{"compound": "reaction Ti(N(CH3)2)2Cl2* → Ti(CH3NCH2)(N(CH3)2)Cl2* + H* on Al-terminated γ-TiAl(110) precovered with 7.3 Cl per nm²", "system": "slab area 1.37 × 10⁻¹⁴ cm² per cell", "method": "optB88-vdW//rev-vdW-DF2", "remark": "the same calculation in rev-vdW-DF2 missed its lab check on clean surfaces' barriers; the layer has a lower arrangement that the search missed; the barrier may be too high, as the path starts above the reactants' lowest state; the surface itself rearranges; counts from the reactant's rearranged layer; the top may be too high, as its layer is in a higher form than the reactant's; the search may have missed a lower arrangement of the layer; may include a further rebuilding of the surface; the layer is metastable; the barrier may be too low, as DFT didn't follow the whole path; any barrier to entering the layer is left out", "energy of the transition state relative to the gas-phase reactant [eV]": 0.01}
{"compound": "Ag_4 supported on non-terminated Ge(100) with a p(2×2) buckled-dimer structure", "system": "lowest-lying isomer found, unreacted with the support", "method": "rev-vdW-DF2", "remark": "the same calculation in r2SCAN+rVV10 missed its lab check; may include a change of the surface itself; an atom lies within the surface", "energy to detach one atom as an isolated adatom [eV]": 0.35}